Computed values

* orthorhombic MnPd5Cu6 (Immm): DFT (r2SCAN) largest magnetic moment from the spin density integrated over an atomic sphere 4.12 μB
* hexagonal WO3 (P6/mmm): DFT (r2SCAN) conduction-band effective mass 0.34 m_e; vs expt.: WO3 (P21/c): electron mass 0.9 m_e (298 K, approximate value)